Relaxed structures from a DFT study of interstitial Ta in HfZrO4 (P-1)

They can include metastable forms and reference structures, such as a clean host or a free molecule. Learned potentials proposed many of the starting structures, and made any amorphous part.

A periodic cell (Hf12O48TaZr12, charge -1), relaxed in HSE06 with forces of up to 0.25 eV/Å left:
73
Lattice="-6.0065 5.1987 -5.2178 -6.0416 -5.2094 -5.2139 -3.3502 0.0228 10.493" pbc="T T T"
O -8.552 -0.872 -7.023
Zr -10.266 0.198 -6.72
Hf -7.392 2.832 -6.372
Hf -7.371 -2.383 -6.301
O -9.178 1.798 -6.078
O -10.911 -1.271 -5.304
O -6.543 1.371 -5.241
O -6.309 -4 -5.094
O -11.407 1.255 -5.059
O -8.06 -1.718 -4.418
O -8.161 3.525 -4.426
Hf -4.819 2.354 -4.165
Hf -9.783 -2.78 -4.098
Hf -9.832 2.386 -4.122
Zr -6.793 -0.133 -3.767
Zr -12.045 -0.24 -3.654
O -8.626 0.92 -3.412
O -5.05 -1.201 -2.967
O -10.446 -1.349 -2.699
O -5.399 3.875 -2.683
O -5.84 -3.78 -2.468
O -10.933 1.357 -2.47
O -5.819 1.373 -2.45
O -12.766 -0.928 -1.765
O -7.535 -0.876 -1.828
O -2.475 -0.766 -1.778
O -7.678 4.323 -1.779
Zr -9.318 0.214 -1.542
Zr -4.202 0.263 -1.494
Zr -14.492 0.179 -1.447
Hf -6.463 2.839 -1.052
Hf -6.491 -2.394 -1.024
O -8.15 1.708 -0.785
O -3.037 1.753 -0.76
O -8.147 -3.477 -0.746
O -10.026 -1.278 -0.12
O -4.925 -1.237 -0.13
O -10.48 1.233 0.069
O -5.337 1.288 0.17
O -12.401 -1.742 0.805
O -7.193 3.48 0.826
O -7.197 -1.701 0.873
Hf -8.967 2.409 1.082
Hf -8.898 -2.807 1.155
Zr -11.222 -0.24 1.476
Zr -0.945 -0.24 1.531
Zr -6.028 -0.161 1.565
O -12.985 0.718 1.827
O -7.753 0.912 1.812
O -7.737 -4.342 1.855
O -2.631 0.908 1.868
O -9.68 -1.337 2.457
O -4.512 -1.317 2.535
O -10.245 1.417 2.618
O -9.428 3.806 2.594
O -9.966 -3.804 2.824
O -4.96 1.34 2.787
O -6.886 -0.885 3.581
Zr -8.711 0.249 3.558
Zr -3.371 0.232 3.757
Hf -5.566 -2.388 4.2
Hf -5.564 2.789 4.209
O -7.28 -3.523 4.476
O -7.283 1.591 4.546
O -9.089 -1.348 5.08
O -3.913 -1.3 5.122
O -9.16 3.949 5.18
O -4.336 1.338 5.389
Ta -7.337 -0.253 5.693
O -6.204 -1.974 6.216
Hf -8.067 -2.949 6.359
Zr -4.966 -0.155 6.839
O -6.696 1.077 7.151

A periodic cell (Hf12O48TaZr12, net moment 1 μB), relaxed in DD-RSH-CAM with forces of up to 0.12 eV/Å left:
73
Lattice="-6.0065 5.1987 -5.2178 -6.0416 -5.2094 -5.2139 -3.3502 0.0228 10.493" pbc="T T T"
O -8.559 -0.895 -7.046
Zr -10.26 0.197 -6.718
Hf -7.401 2.827 -6.357
Hf -7.376 -2.387 -6.292
O -9.156 1.771 -6.052
O -10.928 -1.275 -5.314
O -6.5 1.377 -5.244
O -6.288 -3.991 -5.085
O -11.393 1.255 -5.05
O -8.066 -1.699 -4.44
O -8.167 3.541 -4.447
Hf -9.783 -2.779 -4.103
Hf -9.819 2.377 -4.119
Hf -4.815 2.392 -4.15
Zr -6.787 -0.135 -3.769
Zr -12.054 -0.241 -3.663
O -8.599 0.93 -3.39
O -5.044 -1.174 -2.985
O -10.461 -1.35 -2.707
O -5.414 3.896 -2.696
O -5.818 -3.767 -2.453
O -10.912 1.329 -2.467
O -5.799 1.381 -2.451
O -12.791 -0.953 -1.796
O -7.534 -0.9 -1.847
O -2.497 -0.787 -1.799
O -7.701 4.301 -1.807
Zr -9.301 0.2 -1.546
Zr -4.213 0.261 -1.486
Zr -14.477 0.183 -1.443
Hf -6.47 2.843 -1.061
Hf -6.504 -2.406 -1.003
O -8.143 1.69 -0.768
O -8.158 -3.501 -0.716
O -3.024 1.729 -0.746
O -10.041 -1.293 -0.125
O -4.943 -1.241 -0.142
O -10.471 1.228 0.076
O -5.33 1.285 0.178
O -12.419 -1.71 0.777
O -7.219 3.506 0.794
O -7.217 -1.692 0.88
Hf -8.955 2.403 1.068
Hf -8.914 -2.817 1.153
Zr -11.229 -0.243 1.485
Zr -0.957 -0.229 1.522
Zr -6.024 -0.163 1.563
O -7.74 0.926 1.837
O -7.73 -4.324 1.878
O -12.957 0.751 1.854
O -2.616 0.929 1.888
O -9.67 -1.334 2.464
O -4.531 -1.334 2.516
O -10.203 1.414 2.626
O -9.474 3.823 2.574
O -9.978 -3.831 2.822
O -4.942 1.333 2.796
Zr -8.704 0.247 3.55
O -6.84 -0.862 3.622
Zr -3.36 0.228 3.752
Hf -5.558 -2.439 4.174
Hf -5.562 2.807 4.195
O -7.271 -3.539 4.489
O -7.286 1.579 4.576
O -9.082 -1.34 5.08
O -3.982 -1.294 5.118
O -9.169 3.951 5.167
O -4.38 1.307 5.394
Ta -7.314 -0.212 5.679
O -6.219 -1.953 6.175
Hf -8.059 -2.938 6.369
Zr -4.977 -0.161 6.88
O -6.707 1.098 7.155

A periodic cell (Hf12O48TaZr12, charge -1), relaxed in DD-RSH-CAM with forces of up to 0.17 eV/Å left:
73
Lattice="-6.0065 5.1987 -5.2178 -6.0416 -5.2094 -5.2139 -3.3502 0.0228 10.493" pbc="T T T"
O -8.564 -0.893 -7.042
Zr -10.259 0.195 -6.718
Hf -7.392 2.829 -6.371
Hf -7.373 -2.381 -6.302
O -9.166 1.777 -6.058
O -10.923 -1.274 -5.313
O -6.535 1.384 -5.231
O -6.296 -4 -5.083
O -11.394 1.256 -5.049
O -8.069 -1.699 -4.438
O -8.175 3.546 -4.447
Hf -4.818 2.364 -4.162
Hf -9.779 -2.778 -4.1
Hf -9.827 2.384 -4.12
Zr -6.791 -0.127 -3.768
Zr -12.051 -0.24 -3.656
O -8.61 0.938 -3.39
O -5.057 -1.197 -2.976
O -10.457 -1.345 -2.711
O -5.417 3.885 -2.691
O -5.82 -3.779 -2.456
O -10.917 1.35 -2.462
O -5.805 1.371 -2.441
O -12.778 -0.942 -1.784
O -7.546 -0.896 -1.846
O -2.487 -0.784 -1.8
O -7.7 4.301 -1.803
Zr -9.314 0.213 -1.542
Zr -4.195 0.259 -1.494
Zr -14.489 0.177 -1.45
Hf -6.469 2.84 -1.058
Hf -6.497 -2.396 -1.02
O -8.139 1.687 -0.765
O -8.136 -3.499 -0.722
O -3.023 1.732 -0.744
O -10.041 -1.278 -0.129
O -4.937 -1.238 -0.141
O -10.47 1.233 0.076
O -5.324 1.287 0.179
O -12.407 -1.728 0.791
O -7.205 3.502 0.802
O -7.21 -1.683 0.861
Hf -8.963 2.41 1.082
Hf -8.897 -2.808 1.158
Zr -11.223 -0.242 1.479
Zr -0.954 -0.242 1.527
Zr -6.031 -0.157 1.565
O -12.968 0.733 1.848
O -7.737 0.93 1.829
O -7.723 -4.324 1.876
O -2.615 0.929 1.891
O -9.687 -1.333 2.451
O -4.529 -1.317 2.523
O -10.229 1.414 2.623
O -9.443 3.811 2.585
O -9.958 -3.808 2.828
O -4.948 1.337 2.794
O -6.888 -0.894 3.582
Zr -8.7 0.246 3.554
Zr -3.37 0.232 3.759
Hf -5.57 -2.398 4.197
Hf -5.573 2.788 4.208
O -7.273 -3.543 4.491
O -7.286 1.591 4.56
O -9.096 -1.349 5.073
O -3.928 -1.306 5.115
O -9.172 3.952 5.172
O -4.327 1.337 5.393
Ta -7.339 -0.251 5.693
O -6.213 -1.968 6.196
Hf -8.061 -2.952 6.363
Zr -4.977 -0.149 6.837
O -6.699 1.083 7.161
